First-principles data

the asymmetric 48.2° grain boundary (5 -7 1)/(-1 -1 1) (Σ15) in fluorite PtAl2 / r2SCAN meta-GGA / largest interstitial void radius (void center to nearest nucleus): 2.56 angstrom
the Σ3 (22-1)/(001)[1-10] asymmetric tilt grain boundary in bcc Nb / r2SCAN meta-GGA / largest interstitial void radius, measured to the nearest nucleus: 2.04 angstrom